Calculated properties

RPBE//r²SCAN+rVV10 predicts that the reaction H2O(g) → O(surface) + H2(g) on initially bare Ir(111), after adsorbing 23.6 O per nm² (0.76 nm² cell) (remark: r2SCAN+rVV10 missed its lab check; a rebuilt layer, which a real surface needn't reach; r2SCAN+rVV10's magnetism here may be an artefact) has a mean reaction energy between zero coverage and this coverage of 1.73 eV.

G0W0@ωB97X-D3(BJ)//ωB97X-D3(BJ) gives gaseous TiClI (name: chloroiodotitanium) (remark: not checked against measurements) a BE of occupied level 1 (levels counted from the highest, degeneracies grouped) of 8.6 eV, a BE of occupied level 2 (levels counted from the highest, degeneracies grouped) of 9.8 eV, a BE of occupied level 3 (levels counted from the highest, degeneracies grouped) of 10.1 eV, a BE of occupied level 4 (levels counted from the highest, degeneracies grouped) of 10.8 eV, a BE of occupied level 5 (levels counted from the highest, degeneracies grouped) of 10.9 eV and a BE of occupied level 6 (levels counted from the highest, degeneracies grouped) of 12.0 eV.